{"compound": "amorphous In-Ga-Zn oxide (In:Ga:Zn = 2:1:1)", "system": "In atom (bonded to 6 O; 3.44 Å from the defect) at an O vacancy holding two H (charge +2; as one H on metal and a hydroxyl; the missing O was bonded to 1 In, 2 Ga and 1 Zn; nearest metals Ga at 1.7 Å, Zn at 2.0 Å, In at 2.2 Å, Ga at 2.9 Å and In at 3.8 Å)", "method": "LAK on r²SCAN geometries", "remark": "such values missed their lab check, which had only other elements; a learned potential made the glass", "quadrupole coupling C_Q of ¹¹⁵In [MHz]": 195}
{"compound": "the aqueous conversion of [Cr(C6H5O2)(H2O)4]²⁺ (octahedral, quartet, ligand bound by 1 phenolic O and 1 phenolic OH, protonated at coordinated phenolic O) to [Cr(C6H5O2)(H2O)5]²⁺ (octahedral, quartet, ligand bound by 1 phenolic O, protonated at phenolic O)", "system": "balanced by liquid water; ligand, in any protonation state: catecholate", "method": "ωB97M-V/SMD//B3LYP-D4 with no outer waters", "remark": "not checked against measurements", "standard Gibbs energy change at 25 °C [kJ/mol]": 0.0}
{"compound": "TaAs", "space_group": "I41md", "system": "free-standing 0.59 nm thick (001) film, 4 atomic layers, unlike faces with the top one Ta-terminated, with 8.4 H atoms/nm² adsorbed in an ordered layer on the top face, 300 K, current along the less conductive in-plane <100> axis", "method": "RPBE on rescaled r²SCAN geometries", "remark": "not checked against measurements; functionals differ widely on its moments", "ballistic conductance per width [G₀/nm]": 3.02, "ballistic conductance per cross-sectional area [×10¹⁵ S/m²]": 0.396, "ratio to the bulk's ballistic conductance per area": 9.78, "ratio to the bulk's conductivity (at the same constant relaxation time)": 5.07, "share of the ballistic conductance in the majority spin channel [%]": 55, "ratio to the clean film's ballistic conductance (along the same crystal direction)": 0.903}
{"compound": "H-decorated O vacancy near the Al2O3 interface on the As-terminated In0.5Ga0.5As(001) surface", "system": "1.0 Å into the amorphous Al2O3 from interface 1, the upper As-terminated (001) face of In0.5Ga0.5As against Al2O3", "method": "TASK", "remark": "one site in one model; a metastable level in HSE06; the same calculation in HSE06 missed its lab check", "transition level above valence band of In0.5Ga0.5As (0/-1) [eV]": 0.30}
{"compound": "SiHF2(SiH3) + NH2OH reaction yielding SiHF2(ONH2) + SiH4 in water", "system": "undissociated molecules at 1 mol/L in pure water, no explicit solvent", "method": "ωB97M-V/SMD//B3LYP-D4", "remark": "checked against only a few measurements", "Gibbs energy of reaction at 25 °C [kJ/mol]": -117.1, "electronic energy of reaction [kJ/mol]": -114.5}
{"compound": "Al(C2H5)3/NiAl(110) (Al/Ni termination, acac precoverage 1.2 × 10¹⁴ cm⁻²)", "system": "1.64 nm² cell, acac: acetylacetonate", "method": "rev-vdW-DF2", "net Bader charge on the adsorbate [e]": -0.20, "work function change on adsorption [eV]": 0.10, "highest harmonic wavenumber of the adsorbate [cm-1]": 3007}
{"compound": "2H-MoS2", "space_group": "P6_3/mmc", "system": "point defect Re_{Mo}, 2H polytype, at the measured lattice, charge +1, atom: Mo with 6 S at 2.40 Å, 3.2 Å from the defect", "method": "r²SCAN ΔSCF", "remark": "such values missed their lab check, which had only other elements", "core-level Mo 3d binding-energy shift (relative to the perfect crystal) [eV]": 0.48, "initial-state part of the Mo 3d shift (relative to the perfect crystal) [eV]": 0.48, "final-state (screening) part of the Mo 3d shift (relative to the perfect crystal) [eV]": 0.00}
{"compound": "a-In-Zn-O (cation ratio In:Zn = 2:1)", "system": "O atom (neighbours In at 2.13 Å (which has 5 O), In at 2.14 Å (5 O), In at 2.14 Å (5 O), In at 2.38 Å (6 O)), defect-free, quenched sample 7, rearranged to a lower form, 1 eV broadening, energy scale calibrated to ZnO's measured peak", "method": "r²SCAN with a full core hole", "remark": "not checked against measurements; a learned potential made the glass", "peak cross-section of the O K-edge absorption (1st of 4 peaks) [Mb]": 1.21, "peak cross-section of the O K-edge absorption (2nd of 4 peaks) [Mb]": 0.68, "peak cross-section of the O K-edge absorption (3rd of 4 peaks) [Mb]": 0.79, "peak cross-section of the O K-edge absorption (4th of 4 peaks) [Mb]": 0.37}
{"compound": "MoO2Br2 on CH3/Mo(321) at a precoverage of 7.2 CH3/nm²", "system": "1.11 nm² cell", "method": "RPBE//rev-vdW-DF2", "remark": "the same calculation in rev-vdW-DF2 missed its lab check on clean surfaces; the layer rearranges into a higher form than its reference, and a lower one may exist; the search may have missed a lower arrangement of the layer", "adsorption energy (negative if bound) [eV]": -0.74}
{"compound": "Ta3N5 in the amorphous state", "system": "one He atom, at one cell's bottleneck, in a ring of 4 Ta and 4 N atoms, centred 1.82 Å from the nearest atom of the undisturbed glass, closest contact He to N 2.04 Å, at the transition state", "method": "r²SCAN+rVV10", "remark": "a learned potential made the glass", "Bader charge of He [e]": -0.06, "largest displacement of an atom of the glass [Å]": 0.23, "strain energy of the glass [eV]": 0.33}
{"compound": "slab model of the orthorhombic Pca21 Hf0.5Zr0.5O2 (011) surface (free-standing, 8 cation layers)", "system": "polar axis c, Hf and Zr in alternate planes, with 2 × (F⁻ added on the positive face and O replaced by F on the negative face) per 37 Å² cell", "method": "PBEsol on r²SCAN+rVV10 geometries", "remark": "not checked against measurements; includes the effect of the field from its faces' net charge; the bare film is only metastable; it may have no barrier to the lower form; only metastable", "energy change from the bare film (per pair of charges put on the faces, taking up HF and giving off H2O, negative if favorable) [eV]": -2.310}
{"compound": "initially bare rutile SnO2(110), after adsorbing 6.2 H per nm²", "system": "reaction H(g) → H(surface), 1.29 nm² cell", "method": "RPBE//r²SCAN+rVV10", "remark": "not checked against measurements; a rebuilt layer, which a real surface needn't reach; electrons probably enter the slab's conduction band, so it's sensitive to the cell and method; sensitive to the slab's thickness", "mean reaction energy (from zero up to this coverage) [eV]": -3.03}
{"compound": "clean, distorted cubic TaN(100) surface", "system": "N atom (bonded to 2 C and Hf, and to Ta of the surface; one of 3 alike) of intact adsorbed HfCp(NMe2)3, coverage 0.65 per nm²", "method": "RPBE ΔSCF on r²SCAN+rVV10 geometries", "remark": "not checked against measurements; the thin slab distorts; the surface is metastable, as it has a lower form; the slab is probably too thin, so it may be 0.4 eV off; a bond of the surface opens", "core-level N 1s binding-energy shift (relative to N bonded to 2 C and Hf in gaseous HfCp(NMe2)3, a mean over 3 such atoms, after adding the adsorbate-free surface's work function) [eV]": -0.66}
{"compound": "zinc-blende InP", "space_group": "F-43m", "system": "Cd on In's site next to P on In's site, charge +1, Cs symmetry, local vibrational mode: the 3rd highest of 9 found about its light atoms", "method": "HSE06 at r²SCAN's lattice", "remark": "further local modes may be missing", "harmonic wavenumber (64-site cell, one k-point) [cm-1]": 391}
{"compound": "AlFI* → AlF* + I* on the Al-terminated Ni2Al3(10-11) surface", "method": "rev-vdW-DF2", "Al-I distance in the transition state (breaking bond) [Å]": 3.02, "magnitude of the transition state's imaginary frequency (rigid slab) [cm-1]": 7, "net Bader charge on the adsorbate in the transition state [e]": -0.98, "zero-point correction to the forward barrier [eV]": -0.01}
{"compound": "interstitial Si near the interface of HfO2/SiO2 on Si(001)", "system": "2.6 Å into the amorphous SiO2 from interface 1, the upper (001) face of Si against SiO2, bonded to 2 O at charge +2, bonded to 1 O + 2 Si at charge -2", "method": "hybrid DFT (HSE06)", "remark": "one site in one model; one charge is only metastable; includes a wider rearrangement of the stack; the defect moves or rebonds away from this site; its depth differs with its charge; this method missed its lab check", "transition level above valence band of Si (+2/0) [eV]": -0.53, "transition level below conduction band of Si (+2/0) [eV]": 1.65, "transition level above valence band of amorphous SiO2 (+2/0) [eV]": 3.24, "transition level below conduction band of amorphous SiO2 (+2/0) [eV]": 4.23, "transition level above valence band of amorphous HfO2 (+2/0) [eV]": 2.67, "transition level below conduction band of amorphous HfO2 (+2/0) [eV]": 2.89}
{"compound": "amorphous In-Ga-Zn oxide (In:Ga:Zn = 3:1:2)", "system": "O atom (bonded to 3 In and 1 Ga; 2.73 Å from the defect) at an O vacancy with one H 2.0 Å away (charge -1; as H on metal; the missing O was bonded to 3 In; the metals nearest to the vacant site are In at 1.7 Å, In at 1.7 Å, In at 2.2 Å, Ga at 3.6 Å and Ga at 3.6 Å)", "method": "LAK on r²SCAN geometries", "remark": "such values missed their lab check; a learned potential made the glass; metals trap two of the electrons, and in HSE06 such forms are almost never as stable as charge +1", "quadrupole coupling C_Q of ¹⁷O [MHz]": -2.78}
{"compound": "ordered Ga0.75Al0.25P", "space_group": "P-43m", "system": "point defect Ta_{Ga}, an ordered alloy", "method": "DFT (r2SCAN)", "remark": "the spin is unsure", "unpaired electrons (charge +2)": 0.0, "unpaired electrons (charge +1)": 1, "unpaired electrons (charge 0)": 2, "local moment on the Ta atom (charge +1, in its PAW sphere) [μB]": 0.59, "local moment on the Ta atom (charge 0, in its PAW sphere) [μB]": 1.12}
{"compound": "the aqueous cleavage of the Si-Si bond of SiHF2-SiH3 (a cluster model of silicon) by water (helped by H3PO4)", "system": "3 further explicit waters, etchant at 1 mol/L, associative path", "method": "ωB97M-V/SMD//B3LYP-D4", "remark": "this method missed its lab check", "Gibbs energy of the reactant complex relative to the separated reactants (25 °C) [kJ/mol]": 14.7, "Gibbs energy of the first transition state relative to the separated reactants (Si-O forms and H transfer, 25 °C) [kJ/mol]": 47.6, "Gibbs energy of the intermediate relative to the separated reactants (adduct, 25 °C) [kJ/mol]": 34.3, "Gibbs energy of the second transition state relative to the separated reactants (Si-Si breaks and H transfer, 25 °C) [kJ/mol]": 101.0, "Gibbs energy of the product complex relative to the separated reactants (25 °C) [kJ/mol]": -102.6}
{"compound": "a-InGaZnO4 (cooling rate 3 K/ps)", "system": "O atom (bonded to 1 In, 1 Ga and 1 Zn; 3.66 Å from the defect) at an O vacancy with one H 2.4 Å away (charge -1; as H on metal; the missing O was bonded to 2 Ga and 1 Zn; the metals nearest to the vacant site are Zn at 1.4 Å, Ga at 1.4 Å, Ga at 2.0 Å, Zn at 3.4 Å and Zn at 3.7 Å)", "method": "LAK on r²SCAN geometries", "remark": "such values missed their lab check; a learned potential made the glass; it may ionize in a larger cell; metals trap two of the electrons, and in HSE06 such forms are almost never as stable as charge +1", "quadrupole coupling C_Q of ¹⁷O [MHz]": 4.17}
{"compound": "aqueous [Zr(C3H6NO3)(OH)3(H2O)]", "system": "distorted octahedral, singlet, ligand bound by 1 amine N and 1 carboxyl O, protonated at alcohol O; ligand, in any protonation state: L-serinate", "method": "B3LYP-D4/C-PCM with no outer waters", "bond length from Zr to the ligand's carboxyl O [Å]": 2.162, "bond length from Zr to the ligand's amine N [Å]": 2.413, "shortest bond length from Zr to hydroxide [Å]": 1.998, "longest bond length from Zr to hydroxide [Å]": 2.012, "bond length from Zr to water [Å]": 2.334}
{"compound": "saddle point for the gas-phase MoOF4 + SiH2Cl2 → MoO(SiHCl2)F3 + HF silylation reaction", "system": "singlet path", "method": "ωB97X-V", "Mo-F distance (breaking bond) [Å]": 2.13, "Mo-F Mayer bond order (breaking bond)": 0.40, "H-Si distance (breaking bond) [Å]": 1.81, "H-Si Mayer bond order (breaking bond)": 0.32, "Mo-Si distance (forming bond) [Å]": 2.88, "Mo-Si Mayer bond order (forming bond)": 0.56}
{"compound": "Cu", "space_group": "Fm-3m", "system": "decohesion at a (111) layer of tin atoms substituting for copper, 18.09 Sn per nm² or 1 per primitive cell of the plane, neutral cell, cut between atomic planes 2.06 Å apart, with Sn on the relaxed surface after cleaving", "method": "DFT (r2SCAN)", "Bader charge of Sn [e]": 0.05, "shortest Sn-Sn distance [Å]": 2.527, "height of Sn above the outermost host atom [Å]": 2.49}
{"compound": "Si0.5Ge0.5(100)-(2×1) precovered with 1 ML H (one per dimer atom), after adsorptive uptake of 19.6 O/nm²", "system": "removal of one surface atom as GeH2(g), 1.23 nm² cell", "method": "HSE06//r²SCAN+rVV10", "remark": "not checked against measurements; a rebuilt layer, which a real surface needn't reach; an upper bound; one random arrangement of the alloy", "removal energy (at the easiest site found, with any ligands taken from the surface) [eV]": 2.75}
{"compound": "a-In-Ga-O (cation ratio In:Ga = 1:5)", "system": "H atom (neighbours Ga at 1.58 Å (which has 3 O), In at 2.16 Å (4 O); nearest O at 2.46 and 2.58 Å) at an O vacancy with one H 3.0 Å away (charge 0; as H on metal; the missing O was bonded to 3 Ga; the metals nearest to the vacant site are Ga at 1.6 Å, Ga at 1.8 Å, Ga at 2.2 Å, Ga at 3.5 Å and Ga at 3.5 Å)", "method": "HSE06 on r²SCAN geometries", "remark": "not checked against measurements; a learned potential made the glass; this form is never the stable one in HSE06", "isotropic ¹H hyperfine coupling [MHz]": 5.5, "principal ¹H hyperfine value (smallest in size) [MHz]": 3.2, "principal ¹H hyperfine value (middle in size) [MHz]": 3.5, "principal ¹H hyperfine value (largest in size) [MHz]": 9.8}
{"compound": "F-terminated m-HfO2(-111) (18.3 F nm⁻²)", "system": "ligand transfer F* + SiFCl3 → Cl* + SiF2Cl2, which hands Cl to a top Hf atom (originally bonded to 5 F and 3 O), 1.31 nm² cell", "method": "r²SCAN+rVV10", "remark": "this method missed its lab check on barriers; the barrier may be largely the molecule's release from another site; the starting site has a lower form; the surface is metastable, as it has a lower form", "activation barrier (from the adsorbed state) [eV]": 1.13, "transition-state energy (relative to the separated reactants) [eV]": 0.54, "reverse barrier (from the adsorbed products) [eV]": 0.69}
{"compound": "AbC CbA-derived ZrSSe/SnSe2 bilayer with the upper ZrSSe layer translated by 1/6 of the long diagonal, Se-Zr-S from the bottom", "system": "sites lettered from the bottom, anions in capitals, strained to a common lattice, AbC AcB is at 1/3", "method": "r²SCAN+rVV10", "remark": "not checked against measurements", "energy relative to AbC AcB stacking [meV per unit cell]": 38.98, "interlayer spacing between the facing atomic planes [Å]": 3.503, "electrostatic potential step (vacuum above minus below) [mV]": 31.5}
{"compound": "Zn2SnO4 (P4122):Al_Zn 12.5%, 3.1×10²¹ cm⁻³", "system": "periodic array of neutral dopants, site beside 6 O, at the undoped r2SCAN lattice, no spin-orbit coupling", "method": "HSE06 on r²SCAN geometries", "remark": "not checked against measurements", "Fermi level above the conduction band edge (undoped host with as many electrons in rigid bands) [eV]": 1.938, "density of states at the Fermi level (undoped host with as many electrons in rigid bands) [per eV per cm³]": 3.4e+21}
{"compound": "polar Pca2₁ phase of HfO2 with 6.25 cat.% Gd and compensating vacancies on 1.56% of O sites", "system": "(001) film at -3% biaxial strain, one quasi-random Hf30Gd2O63 cell, uniform polarization reversal through the tetragonal structure", "method": "r²SCAN+rVV10", "remark": "this method missed its lab check; real films switch at far lower fields", "intrinsic coercive field from the path's steepest slope (forward) [MV/cm]": 15.9, "intrinsic coercive field from the path's steepest slope (backward) [MV/cm]": 12.0}
{"compound": "initially bare Ir(100), after adsorbing 20.4 Cl per nm²", "system": "1.18 nm² cell", "method": "r²SCAN+rVV10", "remark": "a rebuilt layer, which a real surface needn't reach; r2SCAN+rVV10's magnetism here may be an artefact; this method missed its lab check on level shifts", "work function [eV]": 7.36, "change in work function from the unmodified surface [eV]": 1.63}
{"compound": "a-In-Ga-O (cation ratio In:Ga = 1:1)", "system": "O atom (bonded to 2 In and 1 Ga at 1.84 to 2.20 Å), defect-free, quenched sample 6", "method": "DFT (r2SCAN)", "remark": "such values missed their lab check; a learned potential made the glass", "quadrupole coupling C_Q of ¹⁷O [MHz]": 6.01, "field-gradient asymmetry η": 0.19}
{"compound": "ordered In0.25Al0.75P", "space_group": "P-43m", "system": "point defect Ti_{Al}, an ordered alloy, in the growth that favours it most, with chemical potentials relative to the elements of -2.63 eV for Ti and -1.47 eV for Al", "method": "r²SCAN with HSE06 band edges", "remark": "the defect may not keep this charge in a larger cell; not checked against measurements", "formation energy with Fermi level at valence band top (charge -2) [eV]": 7.00}